Simulation summary

compound, space group, theory, remark, alloy formation enthalpy from the Fm-3m parent compounds HfC and ZrC [meV/atom]
Zr3HfC4, Pm-3m, DFT (PBE), doubtful: it includes the strain energy of another functional's geometry, 1.969